- elemental ruthenium (P63/mmc), Ti-S complex formed by replacing two Ru atoms with one Ti and one S, 96-site supercell, 2.60 Å apart, on lattice sites 2.71 Å apart, sharing 2 host neighbours: r2SCAN relaxation volume change ΔV_rel on pairing 0.1 Å³, maximum host-atom displacement 0.10 angstrom, net Bader charge of titanium 1.42 e, closest Ti-Ru contact 2.65 angstrom, Ti off-site displacement 0.07 angstrom, net Bader charge of sulfur -0.62 e
- AlH(CH3) adsorbed on Al/Sc-terminated Al3Sc(111) precovered with 5.2 I per nm², 1.16 nm² cell: rev-vdW-DF2 d_min(Al_ads-Al_surf) 2.65 angstrom, d(Al_ads–Sc_surf), shortest 3.20 angstrom, d(H_ads–Al_surf), shortest 1.75 angstrom, intramolecular Al–C bond length of the adsorbed species 1.96 angstrom, intramolecular C–H bond length of the adsorbed species 1.10 angstrom, intramolecular Al–H bond length of the adsorbed species 1.75 angstrom